Simulation summary

formula  symmetry  case  method  remark  result
eta-Mn3N2  I4/mmm  +3% biaxial strain in the (001) plane, other dimensions held  TM  -  net magnetic moment 0.00 μB/atom
PbSc2  No. 194  at the lattice parameters of Sc2Sn  HSE  -  theoretical band gap 0.00 eV
Y4Ca2SO7  No. 160  at the lattice parameters of Ca2In4SO7  G0W0+BSE  -  refractive index at 589 nm with excitons 1.996
Cr3NbC4  No. 221  -  GGA-PBEsol  doubtful: the cell and its end members may not have kept one structure  energy of mixing from NbC and CrC in the Fm-3m structure 125.6 meV/atom